Computed values

## Ga1 Lu1 O3 (space group P6_3/mmc, no. 194), biaxial ε∥ = +1%, (0001) plane
TPSS results
calculated direct band gap: 3.014 eV

## NaSbF6 (sodium hexafluoroantimonate(V)) (space group Fm-3m, no. 225)
GW (G0W0 from PBE) results
calculated direct band gap: 9.955 eV

## Bi2ScIn3Sb2Te12, sheet
HSEsol results
calculated direct band gap: 0.437 eV

## PbZrO3 (lead zirconium oxide) (space group Amm2, no. 38), biaxial ε∥ = -2%, (001) plane
HSE06@PBE results
calculated direct band gap: 4.137 eV